DFT results

Rb$_{4}$BrF$_{3}$ (Pm-3m, No. 221) / PBEsol / theoretical band gap: 4.77 eV
AlCu (P3m1, No. 156) / optB86b-vdW / electronic DOS in a window of about ±0.2 eV centered on the Fermi energy: 0.288 states/eV per atom / Fermi-surface average of v$_{F}$: 8.095 10⁵ m/s
CaCu2Si2 (I4/mmm) / WC / electronic DOS in a window of about ±0.2 eV centered on the Fermi energy: 0.304 states/eV per atom
Cd2C (Fm-3m) / PET-MAD-S 1.6 (machine-learned potential) / volume per atom: 16.5 A^3/atom